With r2SCAN, we obtain for Ga1 P1 S1 Zn1 [No. 25] a crystallographic density Dx of 4.12 g cm⁻³, a ΔE vs. competing phases of 21 meV/atom and a cohesive energy of 3.40 eV/atom.
With the study of a defect (r2SCAN+rVV10, against HSE06's band edges), we obtain for Te on I's site in Rb2AsI5 [I4mm] an acceptor PL peak energy of 0.92 eV and a formation energy of the defect with the Fermi level at mid-gap, under growth conditions that favour it of 0.76 eV.
Calculations on a (0001)-oriented surface of Pd₃Zn₂₃ intermetallic [No. 174] with RPBE (remark: relaxed again to a volume 9% larger than its try's) yield an adsorption energy of atomic hydrogen at the GGA-RPBE level of 0.16 eV, an adsorption energy of CO calculated with the RPBE functional of -0.57 eV and a DFT-RPBE adsorption energy of atomic hydrogen minus that of CO of 0.73 eV.
With r2SCAN+D4, we obtain for LuTe3 [P21] a magnetic moment per atom of 0.00 Bohr magnetons per atom.
With r2SCAN, we obtain for Hf₂CuAl₃ intermetallic [No. 194] an E_form of -0.50 eV/atom.
With r2SCAN, we obtain for Li2GdSiN3 [C2/m] a cell volume per atom of 12.6 Å3/atom.
Calculations on lead indium telluride (PbIn₄Te₃) [No. 140] with r2SCAN+rVV10 yield a crystallographic density Dx of 7.09 g cm⁻³, a ΔE vs. competing phases of 70 meV/atom, a cohesive energy of 2.90 eV/atom and a DOS at the Fermi level of 0.06 per eV per atom.
Calculations on thallium strontium manganese oxide (Tl₂Sr₃Mn₄O₁₂) [No. 12] with HSE06 yield a theoretical minimum direct band gap of 2.80 eV.
Calculations on Ru₄Al₃ intermetallic [No. 148] with r2SCAN yield a cell volume per atom of 13.4 Å3/atom.
With RPBE, we obtain for the (001) surface of Co2Ni3P3 [I4/mmm] (remark: on (001), next to P) a RPBE energy barrier for dissociative chemisorption of H₂(g) of 1.10 eV, a DFT-RPBE transition state energy for dissociative chemisorption of H₂ of 1.10 eV and a dissociative chemisorption energy of H₂ with fragments on neighbouring sites at the RPBE level of -0.33 eV.
With r2SCAN, we obtain for Hf2ZrNbMoC5 [P63mc] a cell volume per atom of 11.8 Å3/atom.
Calculations on cobalt iridium silicide (CoIrSi) [No. 62] with r2SCAN yield a modulus of rigidity (G) of 100 GPa and an elastic modulus of 265 GPa.
Calculations on rubidium barium calcium hydride (Rb₄BaCaH₈) [No. 53] with r2SCAN yield a bulk modulus B0 of 16 GPa.
With r2SCAN, we obtain for rubidium sodium copper phosphide (RbNa₂Cu₃P₂) [No. 166] a bulk modulus B0 of 35 GPa.
Calculations on F16 La16 Ni7 O24 V1 [No. 2] with r2SCAN+U yield an E_form of -3.39 eV/atom.
With r2SCAN+rVV10, we obtain for As8 Ga12 Ge14 Rb5 [No. 216] an E_form of -0.23 eV/atom.